First-principles data

* a-Si3N4 with 4.3 NH2/nm² and 4.3 NH/nm², tris(cyclopentadienyl)lanthanum adsorbed, slab cell with a surface area of 1.16 nm²: transition-state theory on r2SCAN+rVV10 (remark: not checked against measurements; one patch of a glass that a learned potential made; the slab has a lower form) E_a(molecular desorption, 250 °C) in the Arrhenius rate law 1.44 eV, log10 of the prefactor of molecular desorption in s⁻¹ at 250 °C 18.8, log10 of the rate constant for non-dissociative desorption in s⁻¹ at 150 °C 1.7, log10 of the rate constant for non-dissociative desorption in s⁻¹ at 250 °C 4.9, log10 of the rate constant for non-dissociative desorption in s⁻¹ at 350 °C 7.2, log10 of the rate constant for non-dissociative desorption in s⁻¹ at 450 °C 8.7
* Nb on Mo's site beside N on S's site in free-standing monolayer 2H-MoS2: r2SCAN+rVV10 (remark: such values missed their lab check) acceptor ionization energy (0/-1) 0.88 eV, (0/-1) charge transition level below the CBM 0.88 eV, ε(0/-1) − E_vac -5.28 eV, (-1/-2) charge transition level above the VBM 1.93 eV, (-1/-2) charge transition level below the CBM -0.16 eV, ε(-1/-2) − E_vac -4.23 eV
* zinc-blende InP [F-43m], vacancy of P, charge +1: DFT (r2SCAN) (remark: the vacancy's electrons may be shared out unevenly) mean Bader charge per atom for 2 In atoms lying 2.1 Å from the defect center 0.55 e, Q_In (Bader, single atom at r = 2.8 Å from the defect centre) 0.73 e, Q_In (Bader, single atom at r = 2.9 Å from the defect centre) 0.74 e, mean Bader charge per atom for 2 P atoms lying 4.0 Å from the defect center -0.80 e, mean Bader charge per atom for 4 P atoms lying 4.1 Å from the defect center -0.81 e, mean Bader charge per atom for 6 P atoms lying 4.2 Å from the defect center -0.81 e
* α-quartz SiO2, P–C complex (P_Si–C_Si), charge 0, spin 1/2, about C1 symmetry, nucleus: C with 3 O at 1.35 to 1.37 Å, part of the defect and with the most spin: hybrid DFT (HSE06) (remark: this charge is never the stable one) ¹³C Fermi contact term a 482 MHz, anisotropic ¹³C HFC A_aniso (A∥ = A_iso + 2A_aniso) 71.8 MHz, Voronoi spin population of the atom 0.660 electrons, spin-up minus spin-down s occupation in the atom's PAW sphere 0.073 electrons, p-projected spin magnetization within the atom's PAW sphere 0.351 electrons
* cubic tantalum nitride (TaN) [Fm-3m, cubic], tensile loading in the [111] direction, uniaxial stress state: DFT (r2SCAN) (remark: in r2SCAN the structure is unstable, or nearly so, even before it's strained) transverse strain perpendicular to the loading direction and to [1-10] at 30% tensile strain -7.8 %, transverse strain perpendicular to the loading direction and to [1-10] at 32.5% tensile strain -8.0 %, transverse strain perpendicular to the loading direction and to [1-10] at 35% tensile strain -8.2 %, transverse strain perpendicular to the loading direction and to [1-10] at 37.5% tensile strain -8.2 %, transverse strain perpendicular to the loading direction and to [1-10] at 40% tensile strain -8.3 %, transverse strain perpendicular to the loading direction and to [1-10] at 42.5% tensile strain -8.4 %
* rhombohedral zinc indium gallium oxide (ZnInGaO4) [R3m, rhombohedral], In-site Si (Si_In), orientationally averaged, ordered configuration, 1×10²⁰ cm⁻³ defects in the +1 charge state, without scattering by free carriers: HSE06 (partly with r2SCAN force constants) + T-matrix and Boltzmann transport (remark: the same calculation in r2SCAN missed its lab check on dopants that give free carriers; the defect's scattering is probably a little low; the real, disordered material conducts heat much less well) lattice thermal conductivity at room temperature with defect scattering from force-constant changes only 23.4 W/mK
* zinc blende Si0.5Ge0.5, Fe at an interstitial site (Fe_i), an ordered alloy, charge +1, spin 3/2, about C3v symmetry, nucleus: Si with 4 Ge at 2.40 Å, 4.65 Å from the atom with the most spin, mean of 3 alike: r2SCAN on HSE06 geometries Voronoi spin population of the atom 0.007 electrons
* clean (0001) face of Al2O3 in the alpha phase, C atom (in C9H24HfN3; bonded to 3 H and C; 3.2 Å above the adsorbate-free surface's top heavy atom; one of 2 alike) of the adsorbed product of the step Hf(NEtMe)4 → Hf(NEtMe)3* + NEtMe*, θ = 0.73 nm⁻²: PBEsol ΔSCF on r2SCAN+rVV10 geometries (remark: its lab check passed, but had no case like this; the product may have lower forms) C 1s core ionization energy (relative to the vacuum level of the surface with no adsorbate, calibrated using one experimental peak) 289.72 eV
* fluorite-type CoSi2 [Fm-3m], Ru migration by the vacancy mechanism, path: the lowest for long-range travel, on Co's site, paired with a vacancy of Co: DFT-PBEsol (remark: a rival form or path lies close; not checked against measurements) migration volume (positive if pressure raises the barrier) 5.1 Å^3, strain derivative of the migration barrier for biaxial strain in the (001) plane (tensile positive), minimum over orientations -237 meV/%, dE_m/dε for in-plane biaxial strain, (001) plane (ε > 0 in tension, max. over orientations) 91 meV/%, minimum strain derivative of the migration barrier over orientations, uniaxial stress along [100] (tensile strain positive) -102 meV/%, maximum strain derivative of the migration barrier over orientations, uniaxial stress along [100] (tensile strain positive) 102 meV/%
* CCHCHC* → CHCHC* + C* on the Si-terminated C49-TiSi2(021) surface (a < c < b): harmonic transition-state theory on rev-vdW-DF2 (remark: this method missed its lab check on barriers) log10 k_f(200 °C) in s⁻¹ -1.1, log10 k_f(300 °C) in s⁻¹ 1.4, log10 k_f(400 °C) in s⁻¹ 3.2, log10 of the site-normalized backward rate constant in s⁻¹ at unit coverages, 300 °C -2.8
* orthorhombic lutetium rhenium carbide (Lu2ReC2) [Pnma, orthorhombic], r²SCAN geometry, b < a < c setting: DFT-PBEsol mean Fermi velocity v_F 3.72 ×10⁵ m/s
* the reaction CH3CCH* → CH3CC* + H* on Ru(10-11): harmonic transition-state theory on rev-vdW-DF2 (remark: this method missed its lab check on barriers) log10 k_f(200 °C) in s⁻¹ 9.5, log10 k_f(300 °C) in s⁻¹ 10.2, log10 k_f(400 °C) in s⁻¹ 10.6, log10 of the site-normalized backward rate constant in s⁻¹ at unit coverages, 300 °C 5.7, log10 of the reaction probability per gas-surface collision at 300 °C 0.0
* antipolar o-Hf0.5Zr0.5O2 (100) film (Pbca, freestanding, 6 cation layers thick), cations ordered in alternating Hf and Zr planes, 1 H2O added to each face of the 27 Å² surface cell, Miller indices for a 10.0 × 5.2 × 5.1 Å cell: PBEsol on r2SCAN+rVV10 geometries (remark: not checked against measurements) excess energy over the bulk monoclinic (P21/c) polymorph and free H2O molecules at 0 K 241.8 meV per cation, energy of the uncleaved crystal above the bulk monoclinic phase (space group P21/c) 40.9 meV per cation
* gas-phase dissociative ionization e⁻ + Ge2H4 → GeH2⁺ (as loosely held pieces) + GeH2 + 2 e⁻, parent molecule: digermene: CCSD(T)//ωB97X-D3(BJ) (remark: not checked against measurements) thermodynamic threshold energy at 0 K 10.79 eV
* the gas-phase dissociative electron attachment e⁻ + HfF4(NH3) → HfF3(NH3) + F⁻: B2GP-PLYP-D3(BJ)//ωB97X-D3(BJ) (remark: not checked against measurements) thermodynamic threshold energy at 0 K 3.70 eV
* surface reaction cyclo[C(C)CHCHCHCH](ads) → cyclo[C(C)CCHCHCH](ads) + H(ads) on Ir(211): r2SCAN+rVV10//rev-vdW-DF2 (remark: the same calculation in rev-vdW-DF2 missed its lab check) activation energy from the adsorbed reactant 0.75 eV
* 4H-SiC, F–C complex (F_C–C_Si), polytype 4H, total charge Q = +3, local symmetry Cs: RPBE at r2SCAN's lattice average distance between the defect C atom and 3 neighboring C atoms 1.522 Å, mean F–Si distance (defect F to 2 Si neighbours) 1.978 Å
* parallel bilayer of SnS2 on H-MoTe2 in AbA CaB stacking, stacking sequence read from the bottom up, capital letters denote anions, lattice-matched by strain: DFT (LDA) (remark: not checked against measurements; rough, as the gap is nearly or fully closed) E_rel (reference: AbA BcA stacking) 46.03 meV per unit cell, spacing of the atomic planes bounding the van der Waals gap 3.152 Å, dipole potential step (upper vacuum relative to lower vacuum) -135.2 mV, rigid-layer shear mode frequency 13.5 cm⁻¹, interlayer breathing frequency ω_LB in the rigid-layer model 26.6 cm⁻¹
* the gas-phase dissociative ionization e⁻ + YCl2(OiPr) → YCl(OiPr)⁺ + Cl + 2 e⁻: B2GP-PLYP-D3(BJ)//ωB97X-D3(BJ) (remark: not checked against measurements) thermodynamic threshold energy at 0 K 11.14 eV
* gaseous GeH2(AsH3), name: (arsine)dihydridogermanium: r2SCAN-D4//ωB97X-D3(BJ) (remark: not checked against measurements) vertical IE 8.24 eV, AIE 7.58 eV, AEA (anion rearranges) 0.93 eV, vertical electron detachment energy of the rearranged anion 1.96 eV
* Mo(110) with one threefold-site O atom per two top-layer Mo atoms (2×1 periodicity), surface Mo atom (bonded to O and 10 Mo, and to 2 O of the adsorbate; 1.1 Å below the adsorbate-free surface's top heavy atom; Mo-O 2.10 Å, Mo-Mo 2.64 to 3.19 Å, Mo-adsorbate O 2.13 to 2.34 Å) beside intact adsorbed hexafluoroacetylacetone (enol), θ = 0.89 nm⁻²: r2SCAN ΔSCF on r2SCAN+rVV10 geometries (remark: its lab check passed, but had no case like this; at best metastable, as a reacted form is lower) BE(Mo 3d5/2) relative to the Fermi edge with single-line experimental calibration 228.43 eV, Mo 3d5/2 relative binding energy (substrate line set to zero) 0.53 eV, Mo 3d5/2 initial-state shift vs. the substrate line 0.63 eV, core-hole screening contribution to the Mo 3d5/2 BE shift relative to the substrate signal -0.10 eV
* gaseous HfI, name: hafnium monoiodide: PBE0-D3(BJ)//ωB97X-D3(BJ) (remark: not checked against measurements; probably a little low, as the bonds to iodine come out too short) vertical electron affinity (VEA) 0.79 eV, vertical electron detachment energy of the anion 0.98 eV
* surface reaction SiHOH(ad) → OH(ad) + SiH(ad) on Si-terminated MoSi2(10-11) (hexagonal phase): r2SCAN+rVV10//rev-vdW-DF2 (remark: not checked against measurements) reaction energy at infinite separation of the adsorbed species -0.32 eV
* Ga-substituted Al0.67Sc0.33N in the layered hexagonal phase, kept flat, with Ga at 8.33% cation-site occupancy, +2% biaxial strain relative to the wurtzite phase's (0001) plane, one Al28Sc16Ga4N48 SQS cell: r2SCAN+rVV10 (remark: not checked against measurements) ΔE vs. wurtzite film 129.6 meV per formula unit
* diamond cubic Si [Fd-3m], interstitial Au, charge 0, spin 1/2, about Td symmetry, nucleus: Au with 10 Si at 2.49 to 2.79 Å, part of the defect and with the most spin: hybrid DFT (HSE06) (remark: transition-metal guests' couplings missed their lab check; this charge is never the stable one; probably depends on the cell's size) isotropic HFCC of gold-197 810 MHz, axial hyperfine constant b of the ¹⁹⁷Au nucleus (where A∥ = a + 2b) 0.00 MHz
* CoCl2 adsorbed on the Co/Si-terminated CoSi(100) surface: rev-vdW-DF2 shortest Co-Si distance (adsorbate Co, surface Si) 2.18 Å, minimum Co-Co bond length between adsorbate and surface 2.48 Å, shortest Cl-Co distance (adsorbate Cl, surface Co) 2.25 Å, d_max(Co-Cl) within the adsorbate 2.23 Å
* atomic P adsorbed on Al-terminated θ-CuAl2(001): RPBE//rev-vdW-DF2 (remark: the same calculation in rev-vdW-DF2 missed its lab check) formation energy relative to PH3(g) and H2(g) -1.28 eV
* amorphous indium gallium oxide with an atomic In:Ga ratio of 1:1, Ga atom (with a share of the trapped electrons; neighbours O at 1.90, 1.90, 2.02 and 2.18 Å; nearest metal In at 2.65 Å; 1.71 Å from the defect) at an O vacancy holding one H (charge -1; as H on metal; the missing O was bonded to 1 In and 2 Ga; nearest metals In at 1.5 Å, Ga at 1.7 Å, Ga at 2.7 Å, Ga at 3.5 Å and In at 3.7 Å): LAK on r2SCAN geometries (remark: such values missed their lab check; a learned potential made the glass; metals trap two of the electrons, and in HSE06 such forms are almost never as stable as charge +1) C_Q(⁷¹Ga) 12.5 MHz, η_Q 0.52
* oxidation of the Si–Si bond in the silicon cluster model Si(SiH3)3-SiH3 by HO2⁻ in aqueous solution, 3 additional explicit water molecules, 1 M etchant, stepwise oxidation: ωB97M-V/SMD//B3LYP-D4 (remark: this method missed its lab check) ΔG‡(TS1) vs. separated reactants (Si–O formation, 25 °C) 34.1 kJ mol⁻¹, free energy ΔG of the first reaction intermediate (scissile bond intact) relative to the separate reactants at 25 °C 18.9 kJ mol⁻¹, G_rel of the second TS (Si–Si bond rupture, 25 °C, zero at the isolated reactants) 33.6 kJ mol⁻¹, ΔG of IM2 relative to isolated reactants at 25 °C (bond broken, vacated site empty) 8.4 kJ mol⁻¹, Gibbs energy of the third transition state relative to the separated reactants (Si-O forms, O-O breaks and H transfer, 25 °C) 37.3 kJ/mol, Gibbs free energy change from the separated reactants to the product complex at 25 °C -471.8 kJ mol⁻¹
* zinc-blende CdS [F-43m], Li on Cd's site: hybrid DFT (HSE06) (remark: not checked against measurements) q_max (stable charge states) 1 e, lower limit of the stable charge states -1 e
* adsorbate-free Ge0.875Sn0.125(001)-(2×1) with its in-plane lattice constrained to that of Ge (−1.9%), reaction PH3(g) → PH2* + H* (dissociative adsorption) at the two atoms of one dimer (bare Ge and bare Ge), lateral cell area of 2.56 nm²: r2SCAN+rVV10 (remark: one random arrangement of the alloy) R(P-Ge) in the transition-state geometry, new bond 2.35 Å, R(H-Ge) in the transition-state geometry, new bond 1.94 Å, d(P–H) at the TS (bond cleaved) 1.64 Å, lower bound on the imaginary frequency of the transition state 893 cm⁻¹
* Cu adatom on a free-standing h-BN monolayer with a 21.8° 5-7 grain boundary with N-N bonds, adsorption site on approach from below: r2SCAN+rVV10 (remark: this method missed its lab check) h above the central plane of the sheet -1.85 Å